Calculated properties

When the band of the skeletal bend at C bonded to O and Ru (mixed with the skeletal bend at Ru bonded to seven C and O; antisymmetric Ru-C stretch of C bonded to O and Ru; the 2nd highest in wavenumber of 3 such; one mode per cell) at the reacting site before the step O-Ru(C5H5)(CO)2* + H2O → O-Ru(OH)(CO)2* + CpH (earlier: RuCpEt(CO)2 binds at O-H and loses Et as C2H6) on hydroxylated α-cristobalite SiO2(101) (single silanols, 4.9 OH/nm²) (1.6 nm² surface cell) is calculated with PBEsol (remark: such values missed their lab check in r2SCAN+rVV10), the harmonic frequency is 532 cm^-1.